vdW-DF3-opt1 predicts that the (110) tetragonal Ca5PdAu4 surface (#123) (10.0 Å film) (remark: doubtful: it includes the strain energy of another functional's geometry) has a surface energy γ of 0.81 J m-2.
rSCAN gives the (010) surface of SnGeBi2Se5 (Cm) (5.8 Å film) (remark: doubtful: it includes the strain energy of another functional's geometry) a surface energy γ of 0.10 J m-2.
SevenNet-0 (machine-learned potential) gives the (101) tetragonal BeAg2I4 surface (#121) (5.6 Å film) a surface energy γ of 0.04 J m-2.
r²SCAN gives the (110) surface of Ta3In (P4/mmm) (12.1 Å film) a surface energy γ of 2.07 J m-2.
r²SCAN+SOC gives the (101) surface of B11 TiAg (P4/nmm) (10.8 Å film) (remark: doubtful: it includes the strain energy of another functional's geometry) a surface energy γ of 1.83 J m-2.
r²SCAN+SOC predicts that the (11-20) hexagonal SrLaIn surface (#194) (11.2 Å film) has a surface energy γ of 0.82 J m-2.
r²SCAN gives the (110) cubic Fr2NaInF6 surface (#225) (12.7 Å film) a surface energy γ of 0.38 J m-2.
r²SCAN gives the (10-10) hexagonal Mg3Ir2PdIn3 surface (#189) (13.3 Å film) a surface energy γ of 1.32 J m-2.